Calculated properties

Q: What does transition-state theory on RPBE with PBEsol's prefactor give for an isolated Ru adatom at the A-type step (square microfacet) of Ru(0001), with every third edge site occupied by In (remark: the same calculation in r2SCAN+rVV10 missed its lab check on barriers; the adatom is metastable, as it's lower once it enters or rearranges the surface; the added element's arrangement is assumed)?
A: The downhill hop rate across the step edge, per path, 25 °C is 0.021 s⁻¹, the downhill hop rate across the step edge, per path, 100 °C is 16 s⁻¹, the downhill hop rate across the step edge, per path, 250 °C is 31000 s⁻¹ and the downhill hop rate across the step edge, per path, 400 °C is 2e+06 s⁻¹.

Q: What does r²SCAN+rVV10 give for polar orthorhombic (Pca21) Hf0.5Zr0.5O2 with Al on 3.12% of the cation sites, Y on 3.12% of the cation sites and compensating vacancies on 1.56% of the O sites (stress-free, one quasi-random Hf15Zr15AlYO63 cell, uniform polarization reversal with oxygen crossing the cation planes, through Pbcm) (remark: this method missed its lab check; real films switch at far lower fields)?
A: The intrinsic coercive field from max. dE/dP along the path, forward switching is 14.0 MV/cm and the intrinsic Ec from the steepest slope of the path (backward) is 13.7 MV/cm.

Task: estimate the r²SCAN ΔSCF on r²SCAN+rVV10 geometries result for an F atom (in HF, which has no bond to the surface; bonded to H; accepting an H bond from N, donating an H bond to F) of reacted NF3 (split into N2 (with N from the slab, with no bond to the surface), 2 × F (on Si) and HF (with H from the slab, with no bond to the surface)) on a-Si₃N₄ with 4.3 NH₂ sites and 4.3 NH sites per nm² of surface (at a coverage of 0.86/nm²) (remark: its lab check passed, but had no case like this; one small patch, and a learned potential made the glass; the surface is metastable, as it has a lower form; other products may be lower).
Answer: F 1s core-electron binding energy (CEBE) from the adsorbate-free substrate's vacuum level on a scale anchored to one measured line 690.29 eV

Q: What does ωB97X-D3(BJ) give for the reactant-complex minimum on the gas-phase potential energy surface for Si(OCH₃)₃(CH₂CH₂CH₃) + B(OH)(OSiH₃)₂ → Si(OCH₃)₂(CH₂CH₂CH₃)(OB(OSiH₃)₂) + CH₃OH (singlet; second reactant: a molecular model of boron's hydroxyl; surface modeled: silica)?
A: The Si–O distance (bond broken in the reaction) is 1.65 Å, the bond order (Mayer) of the Si–O bond broken on going from reactants to products is 1.07, the H–O distance (bond broken in the reaction) is 0.98 Å, the bond order (Mayer) of the H–O bond broken on going from reactants to products is 0.89, the d(Si–O) for the bond formed by the reaction is 3.59 Å and the MBO(Si–O) for the bond formed during the reaction is 0.00.

Q: What does PBEsol on rescaled r²SCAN geometries give for a free-standing 1.14 nm thick (100) film of Rh in Fm-3m (6 ML thick) (remark: not checked against measurements)?
A: The excess energy with respect to bulk at 0 K is 0.414 eV/atom and the excess energy per unit nominal surface area at 0 K is 2.79 J/m2.

Q: What does rev-vdW-DF2 give for an adsorbed layer of fluorine atoms on the mixed Mo–N termination of beta-Mo₂N(001) (lateral cell area: 1.08 nm²)?
A: The work function Φ at 0.9 nm⁻² is 4.49 eV, the mean net charge per adsorbate from Bader analysis, coverage 0.9 per nm² is -0.67 e, the work function Φ at 3.7 nm⁻² is 5.53 eV, the mean net charge per adsorbate from Bader analysis, coverage 3.7 per nm² is -0.64 e, the work function Φ at 5.6 nm⁻² is 6.20 eV and the mean net charge per adsorbate from Bader analysis, coverage 5.6 per nm² is -0.62 e.

Task: estimate the ωB97X-D3(BJ) result for the gas-phase Nb(CH₃)₃Cl₂···BH₃ adduct formed prior to ligand exchange to NbH(CH₃)₃Cl and BH₂Cl (spin multiplicity 1).
Answer: d(B–Cl) for the bond formed by the reaction 3.53 Å and MBO(B–Cl) for the bond formed during the reaction 0.00

Task: estimate the r²SCAN ΔSCF on r²SCAN+rVV10 geometries result for a surface Si atom (bonded to 3 Co and 2 Si, and to N of the adsorbate; 0.1 Å above the adsorbate-free surface's top heavy atom) beside reacted SiH3(NMe2) (split into C2H8NSi (on Co and Si) and H (on Co and Si)) on adsorbate-free CoSi₂(111) cut to expose an intact Si-Co-Si sandwich layer (at a coverage of 0.91/nm²) (remark: its lab check passed, but had no case like this; other products may be lower).
Answer: Si 2p3/2 binding energy (referenced to the Fermi level, calibrated to one measured line) 99.54 eV, Si 2p3/2 binding energy shift relative to the substrate peak 0.15 eV, initial-state contribution to the Si 2p3/2 core-level shift relative to the substrate peak 0.15 eV and final-state (screening) contribution to the Si 2p3/2 binding energy shift from the substrate line 0.00 eV

Q: What does PBEsol ΔSCF on r²SCAN+rVV10 geometries give for a C atom (in C11H24HfN3; bonded to H, 2 C and Hf; one of 5 alike) of reacted HfCp(NMe2)3 (turned into C11H24HfN3 (with H from the slab, on O)) on amorphous SiO₂ with 4.1 OH groups/nm² (at a coverage of 0.69/nm²) (remark: its lab check passed, but had no case like this; one small patch, and a learned potential made the glass; the surface is metastable, as it has a lower form; other products may be lower)?
A: The C 1s core-electron binding energy (CEBE) from the adsorbate-free substrate's vacuum level on a scale anchored to one measured line is 290.20 eV.

Task: estimate the DFT-r2SCAN result for an O atom (bonded to 1 In, 1 Ga and 2 Zn; 3.46 Å from the defect) at an O vacancy holding one H (charge -1; as H on metal; the missing O was bonded to 1 In, 1 Ga and 1 Zn; nearest metals Zn at 1.5 Å, Ga at 1.9 Å, In at 2.2 Å, Zn at 2.7 Å and In at 3.1 Å) in a-InGaZnO₄ at a low density of 5.24 g/cm³ (remark: not checked against measurements; a learned potential made the glass; metals trap two of the electrons, and in HSE06 such forms are almost never as stable as charge +1; without the cell's charged background, about 0.2 eV higher per unit of positive charge; with the core hole its sign may differ).
Answer: O 1s binding energy shift in the initial-state approximation, relative to the O mean in the pristine film 0.05 eV and initial-state O 1s core-level binding energy shift relative to the same atom in the defect-free structure -0.46 eV

Task: estimate the DFT-r2SCAN result for Ta in Im-3m (in shear on (001) along [100], other stresses relaxed) (remark: not checked against measurements).
Answer: engineering shear strain γ at the ideal shear strength 21.9 %

Task: estimate the DFT-r2SCAN result for wz-Al₀.₇₅Sc₀.₂₅N with a cation-site La concentration of 16.7% ((0001)-oriented film at +2% biaxial strain, single Al₂₈Sc₁₂La₈N₄₈ special quasirandom structure, monodomain) (remark: the same calculation in r2SCAN+rVV10 missed its lab check).
Answer: substrate-clamped piezoelectric constant d33,f in the out-of-plane direction 13.20 pm/V

Task: estimate the r²SCAN+rVV10 result for the reaction Hf(NMe2)4 → Hf(NMe2)3* + NMe2* (dissociative adsorption) on clean AlN(10-10) (lateral cell area of 0.93 nm²) (remark: crowded by its periodic images; the saddle covers only a later part of the step).
Answer: zero-point-energy correction to the energy barrier from the initial state of the path -0.03 eV and ZPE correction to the transition state energy, referenced to the separated reactants 0.00 eV

Task: estimate the rev-vdW-DF2 result for adsorbed SiI₂N(C(CH₃)(NCH(CH₃)₂))(CH(CH₃)₂) on NiSi(111) (Ni/Si termination) (remark: this method missed its lab check).
Answer: E_f vs. CH₄(g), NH₃(g), SiH₄(g), HI(g) and H₂(g) 2.42 eV

Q: What does HSE06 on r²SCAN geometries give for a Zn atom (bonded to 5 O at 1.99 to 2.27 Å) in amorphous Ga-Zn mixed oxide with a molar Ga-to-Zn ratio of 1:1 (no defects, quench #1) (remark: such values missed their lab check; a learned potential made the glass)?
A: The ⁶⁷Zn quadrupolar coupling constant C_Q is 18.9 MHz.

Task: estimate the PBE0-D3(BJ) result for the gas-phase reaction Ti(N(CH3)2)3Cp → Ti(N(CH3)2)2Cp + N(CH3)2 (remark: not checked against measurements).
Answer: ΔHr(T = 298 K) 256.2 kJ mol⁻¹ and reaction entropy at 298 K and 1 bar 202 J/(mol K)

Task: estimate the rev-vdW-DF2 with spin-orbit coupling result for a 5-layer WSe₂ slab with the stacking sequence AbA-BaB-AcA-BaB-AbA (stacking notation starts at the bottom, capitals mark anions) (remark: not checked against measurements).
Answer: EC − E_vac,top at 0.56 of the Γ→K path -4.096 eV, wavefunction weight on layer 1 from the bottom at the conduction band edge Ec 7 %, wavefunction weight on layer 2 from the bottom at the conduction band edge Ec 29 %, wavefunction weight on layer 3 from the bottom at the conduction band edge Ec 28 %, wavefunction weight on layer 4 from the bottom at the conduction band edge Ec 29 % and wavefunction weight on layer 5 from the bottom at the conduction band edge Ec 7 %

Task: estimate the scalar-relativistic PBE0 result for an isolated system of one neutral chlorine atom and one neutral bromine atom (lowest state found, E(AB) − E(A) − E(B)) (remark: not checked against measurements).
Answer: pair potential V(r) at r = 0.5 Å 1169.4 eV, pair potential V(r) at r = 0.6 Å 649.5 eV, pair potential V(r) at r = 0.7 Å 394.4 eV, pair potential V(r) at r = 0.8 Å 255.9 eV, pair potential V(r) at r = 0.9 Å 169.6 eV and pair potential V(r) at r = 1 Å 111.8 eV

Q: What does RPBE//rev-vdW-DF2 give for the SiF₃I/TiSi₂(021) adsorption system (C49 phase, Si outermost layer, axes ordered a < c < b) (remark: the same calculation in rev-vdW-DF2 missed its lab check)?
A: The adsorption energy (negative values indicate binding) is 0.14 eV and the formation energy relative to HF(g), SiH₄(g), HI(g) and H₂(g) is -3.84 eV.

Task: estimate the HSE06 on r²SCAN geometries result for an O atom (bonded to 1 In and 3 Zn at 1.96 to 2.27 Å) in amorphous multicomponent oxide with In, Ga and Zn cations in a mole ratio of 1:1:4 (no defects, quench #3) (remark: such values missed their lab check; a learned potential made the glass; the sign means little, as η is near 1).
Answer: ¹⁷O NMR quadrupolar coupling parameter C_Q -2.77 MHz

Task: estimate the r²SCAN+rVV10 result for polar orthorhombic (Pca21) HfO2 with La on 6.25% of the cation sites and compensating vacancies on 1.56% of the O sites ((001) film at -2% biaxial strain, one quasi-random Hf30La2O63 cell, single domain, axis 1 the long one and 3 along the polarization as counted from fluorite) (remark: not checked against measurements).
Answer: elastic stiffness C11 431 GPa, elastic stiffness C22 376 GPa, elastic stiffness C33 410 GPa, elastic stiffness C23 148 GPa, elastic stiffness C13 142 GPa and elastic stiffness C12 182 GPa

Q: What does DFT (LDA) give for the monoclinic P21/c phase of ZrO₂ with 1.56% uncompensated vacancies on the O sublattice (Zr₃₂O₆₃ supercell in its lowest-energy orientation, clamped to the 0% biaxially strained (111) plane of the polar phase) (remark: not checked against measurements; the monoclinic phase is strongly distorted)?
A: The short lattice constant of the pseudocubic cell is 5.042 Å, the median of the three pseudocubic lattice parameters is 5.145 Å and the length of the longest pseudocubic cell edge is 5.322 Å.

Q: What does LAK on r²SCAN geometries give for an O atom (bonded to 2 In and 2 Zn; 3.02 Å from the defect) at an O vacancy holding two H (charge 0; as two H on metals; the missing O was bonded to 3 In; nearest metals In at 2.0 Å, In at 2.3 Å, In at 2.8 Å, Zn at 3.5 Å and Zn at 3.6 Å) in amorphous In-Zn mixed oxide with a molar In-to-Zn ratio of 1:5 (remark: such values missed their lab check; a learned potential made the glass)?
A: The ¹⁷O NMR quadrupolar coupling parameter C_Q is -2.79 MHz.

Task: estimate the rev-vdW-DF2 on r²SCAN+rVV10 geometries result for one Mo atom on free-standing monolayer 1H-WSe2 with a vacancy of one W and all its six Se neighbours (remark: the same calculation in r2SCAN+rVV10 missed its lab check; the empty opening is metastable).
Answer: E_ads at the most favorable site, referenced to the isolated atom, positive for binding 7.23 eV, transition-state energy for penetration relative to the free atom -6.60 eV, ΔE at the most stable site, relative to an adatom on the defect-free sheet -6.40 eV and energy at the through-sheet saddle point with respect to an adatom on the defect-free sheet -5.77 eV

Task: estimate the ωB97M-V/SMD//B3LYP-D4 result for the NH₃-aided breaking of the Si-Si bond by H2O under aqueous conditions in silicon modeled as the cluster Si(SiH₃)₂(OH)-SiH₃ (3 added explicit waters, c(etchant) = 1 mol/L, along the associative path) (remark: this method missed its lab check; rough, as its top isn't a saddle).
Answer: ΔG‡(25 °C, largest rise from reactants or any earlier minimum) 73.0 kJ mol⁻¹, per-bond log10 TST rate (rate in s⁻¹) for 1 M etchant at T = 25 °C 0.0 and per-bond log_10(k_TST/L mol⁻¹ s⁻¹) at 25 °C in the dilute limit 0.0

Q: What does HSE06 on r²SCAN+rVV10 geometries give for an m-ZrO₂ (001) slab in vacuum (P21/c, 6 cation layers) (after adsorption of 2 HCl per 27 Å² on each of the two surfaces) (remark: not checked against measurements)?
A: The surface energy γ (mean of both faces, relative to the crystal and free HCl at 0 K) is -0.09 J/m2, the formation energy relative to monoclinic P21/c bulk and gas-phase HCl at 0 K is -25.0 meV per cation and the [E(slab + n HCl) − E(bare slab) − n E(HCl)]/n is -1.312 eV.

Task: estimate the DFT-r2SCAN result for a free-standing 0.44 nm thick (100) film of CoSi in P213 (8 atomic layers, both faces Co/Si-terminated and cut 0.87 Å above the next Co/Si layer, 300 K, current along the more conductive in-plane <100> axis, by projection on atomic spheres) (remark: the relaxation wasn't fully converged; magnetic here, unlike the bulk, perhaps spuriously; functionals differ widely on its moments).
Answer: layer-resolved ballistic conductance fraction (layer 7 from the top, Si plane) 2.5 % and layer-resolved ballistic conductance fraction (layer 8 from the top, Co plane) 18.4 %

Q: What does DFT-HSE06 give for near-interface oxygen vacancy in a-SiO₂/a-InGaZnO₄, structural model 2 (site in the amorphous SiO₂ film, 5.7 Å off interface 1, CN = 2 (Si)) (remark: one site in one model)?
A: The net spin moment, q = +1 is 1 μB, the shortest Si-Si distance across the vacancy in charge state +1 is 2.83 Å and the largest Hirshfeld atomic magnetic moment, on Si, in charge state +1 is 0.31 μB.

Q: What does LAK + Boltzmann transport give for Mo(211) (bcc) + 8.2 at./nm² C (random deposition + anneal) (mean of 2 realizations, slab cross-section 146 Å²) (remark: the same calculation in r2SCAN missed its lab check)?
A: The diffusivity of surface scattering, 1 - p (0 if perfectly specular) is 0.760, the resistivity increase due to surface scattering times film thickness, per surface, for thick films, averaged over the direction of current flow is 9.01 μΩ cm nm, the excess resistivity × film thickness per surface, thick-film limit, for current flow along [1-1-1] is 7.81 μΩ cm nm and the excess resistivity × film thickness per surface, thick-film limit, for current flow along [01-1] is 10.21 μΩ cm nm.

Task: estimate the transition-state theory on ωB97M-V//r²SCAN+rVV10 result for the reaction O-Hf(NEtMe)3* → O-HfH(NEtMe)2* + MeN=CHMe (β-hydride elimination; following O-H* + Hf(NEtMe)4 → O-Hf(NEtMe)3* + HNEtMe; the grafted Hf is bonded to two O of the surface) on hydroxylated monoclinic HfO₂(-111) with 2.3 terminal and 2.3 bridging OH/nm² (lateral cell area of 1.31 nm²) (remark: not checked against measurements; the products lie above the transition state).
Answer: log10 k (k in s⁻¹) at 100 °C -12.7, log10 k (k in s⁻¹) at 200 °C -7.2, log10 k (k in s⁻¹) at 300 °C -3.6 and log10 k (k in s⁻¹) at 400 °C -1.1

Task: estimate the LAK on r²SCAN geometries result for an O atom (neighbours Zn at 2.02 Å (which has 4 O), In at 2.21 Å (6 O), In at 2.22 Å (6 O), In at 2.22 Å (6 O); 2.7 Å from the defect) at an O vacancy holding two H (charge +1; as two H on metals; the missing O was bonded to 3 In; nearest metals In at 2.1 Å, In at 2.1 Å, In at 2.2 Å, Zn at 3.3 Å and Zn at 3.4 Å) in amorphous In-Zn mixed oxide with a molar In-to-Zn ratio of 5:1 (remark: a learned potential made the glass; the structure isn't a minimum in HSE06; this form is never the stable one in HSE06).
Answer: atomic s spin population ρs in the PAW sphere 0.003 electrons and p contribution to the atom's net spin in its projector augmented-wave (PAW) sphere 0.084 electrons

Q: What does LAK give for MgZr₂ in R-3m (relaxed using the r2SCAN functional)?
A: The average carrier speed at the Fermi level is 5.23 ×10⁵ m/s.